| Crystal | Symmetry | System | Theory | Remark | Result |
|---|---|---|---|---|---|
| orthorhombic NbAu | #67 | - | HSE06 hybrid DFT | - | E_f -0.13 eV atom⁻¹ |
| monoclinic PbMg4Te2Se3 | #8 | - | r2SCAN meta-GGA | - | electron effective mass m* 0.74 m_0 |
| monoclinic Nb5Pt | #12 | - | r2SCAN meta-GGA | - | cell volume per atom 17.5 Å3/atom |
| trigonal GeSn2S5Se | #156 | - | MACE-MPA-0+D3(BJ) (machine-learned potential) | - | cell volume per atom 22.0 Å3/atom |
| Y2Sc2Si2N | I4/mmm | - | HISS | - | theoretical bandgap energy 0.00 eV |
| hexagonal Zr3Cu4Ga2 | #189 | - | HSE06 hybrid DFT | - | minimum optical phonon frequency ω_min at the Γ point (imaginary modes negative) 100.7 cm^-1 |
| tetragonal Al3BN2P2 | #115 | - | HISS | - | theoretical bandgap energy 1.49 eV |
| monoclinic RbAg2AuS2 | #12 | - | MVS | - | orientationally averaged effective hole mass (harmonic average) 0.597 m_0 |
| orthorhombic TaRuIrCo | #47 | - | HSE06 hybrid DFT | - | N(E) within ~0.2 eV of E_F 0.445 states/eV per atom; mean Fermi speed 6.384 10⁵ m/s |
| CaAu2Sn2 | P21/m | - | GGA-PBEsol | - | cell volume per atom 24.1 Å3/atom |
| rhombohedral Cs3K2AgSb2 | #166 | - | GGA-PBEsol | - | single-crystal elastic constant C33 38.50 GPa; single-crystal elastic constant C44 5.12 GPa; Poisson's ratio from the Hill-averaged bulk and shear moduli 0.274; polycrystalline longitudinal sound velocity 2.477 km/s; polycrystalline transverse sound velocity 1.381 km/s; θ_D from elastic constants 133.8 K |
| tetragonal ZrZn2Ga | #139 | - | r2SCAN meta-GGA | - | cell volume per atom 16.9 Å3/atom |
| rhombohedral InGa5B2Sb8 | #160 | - | HISS | - | cell volume per atom 26.3 Å3/atom |
| monoclinic InGaAl2N4 | #12 | at 4 GPa | MACE-MPA-0 (machine-learned potential) | without LO-TO splitting | highest optical phonon frequency at Γ 677 cm^-1 |
| orthorhombic ZrPb | #63 | - | r²SCAN+SOC | doubtful | mean Fermi speed 2.936 10⁵ m/s |
| cubic LiTiIrSn | #216 | - | r2SCAN meta-GGA | - | static relative permittivity 30.7 |